1. Ru in P6$_3$/mmc, ordered W-for-Ru substitution (1 per 16 Ru sites), neutral Ru15W cell of symmetry P-6m2, in tension along [0001], other stresses relaxed: r2SCAN meta-GGA separation of the neighboring ruthenium atoms pulled apart most under tensile loading to 0% strain 2.638 angstrom, separation of the neighboring ruthenium atoms pulled apart most under tensile loading to 1% strain 2.654 angstrom, separation of the neighboring ruthenium atoms pulled apart most under tensile loading to 2.5% strain 2.678 angstrom, separation of the neighboring ruthenium atoms pulled apart most under tensile loading to 5% strain 2.720 angstrom, separation of the neighboring ruthenium atoms pulled apart most under tensile loading to 7.5% strain 2.760 angstrom, separation of the neighboring ruthenium atoms pulled apart most under tensile loading to 10% strain 2.799 angstrom